DFT results

Calculations on an In atom (with a share of the trapped electrons; neighbours O at 2.08, 2.09 and 2.28 Å; nearest metal Zn at 2.60 Å; 2.93 Å from the defect) at interstitial H (charge -1; as a hydroxyl; nearest metals Zn at 2.4 Å, In at 2.8 Å, In at 2.9 Å, In at 3.0 Å and In at 3.1 Å) in amorphous In-Zn mixed oxide with a molar In-to-Zn ratio of 2:1 with r²SCAN (remark: such values missed their lab check, which had only other elements; a learned potential made the glass; metals trap two of the electrons, and in HSE06 such forms are almost never as stable as charge +1; the sign means little, as η is near 1) yield a ¹¹⁵In quadrupolar coupling constant C_Q of 357 MHz and an asymmetry parameter η of the electric field gradient tensor of 0.85.
With HSE06 on r2SCAN geometries, we obtain for an In atom (bonded to 6 O; 2.58 Å from the defect) at interstitial H (charge -1; as a hydroxyl; nearest metals Ga at 2.5 Å, In at 2.6 Å, In at 2.6 Å, Ga at 2.6 Å and In at 3.1 Å) in amorphous phase of In-Ga-Zn-O with 3:1:1 cation stoichiometry (remark: such values missed their lab check, which had only other elements; a learned potential made the glass; metals trap two of the electrons, and in HSE06 such forms are almost never as stable as charge +1) a ¹¹⁵In quadrupolar coupling constant C_Q of -225 MHz.
With r²SCAN, we obtain for an In atom (bonded to 6 O at 2.06 to 2.36 Å) in amorphous In-Ga oxide (In:Ga = 2:1) (defect-free, quenched sample 3) (remark: such values missed their lab check, which had only other elements; a learned potential made the glass) a ¹¹⁵In quadrupolar coupling constant C_Q of 306 MHz and an asymmetry parameter η of the electric field gradient tensor of 0.58.
With LAK on r2SCAN geometries, we obtain for an In atom (bonded to 5 O; 3.79 Å from the defect) at an O vacancy holding one H (charge +1; as H on metal; the missing O was bonded to 3 In; nearest metals In at 2.0 Å, In at 2.3 Å, In at 2.3 Å, Zn at 3.0 Å and In at 3.4 Å) in amorphous In-Zn mixed oxide with a molar In-to-Zn ratio of 5:1 (remark: such values missed their lab check, which had only other elements; a learned potential made the glass) a ¹¹⁵In quadrupolar coupling constant C_Q of 132 MHz.
Calculations on an In atom (bonded to 5 O; to 6 O without the defect; 2.45 Å from the defect) at an O vacancy holding one H (charge -1; as H on metal; the missing O was bonded to 3 In and 1 Ga; nearest metals Ga at 1.7 Å, In at 1.9 Å, In at 2.4 Å, In at 2.5 Å and In at 3.6 Å) in amorphous In-Ga oxide (In:Ga = 3:1) with HSE06 on r2SCAN geometries (remark: such values missed their lab check, which had only other elements; a learned potential made the glass; it may ionize in a larger cell; metals trap two of the electrons, and in HSE06 such forms are almost never as stable as charge +1) yield a ¹¹⁵In quadrupolar coupling constant C_Q of 330 MHz.
With r²SCAN, we obtain for an In atom (bonded to 6 O at 2.10 to 2.37 Å) in amorphous phase of In-Ga-Zn-O with 4:1:1 cation stoichiometry (quenched structure 6, no defects) (remark: such values missed their lab check, which had only other elements; a learned potential made the glass) a ¹¹⁵In quadrupolar coupling constant C_Q of 211 MHz and an asymmetry parameter η of the electric field gradient tensor of 0.32.